{"formula": "Bi₃Cs₄N₄Sb", "sg": "Cm", "xc": "TM", "remark": "doubtful: it includes the strain energy of another functional's geometry", "heat of formation [eV per atom]": -0.3}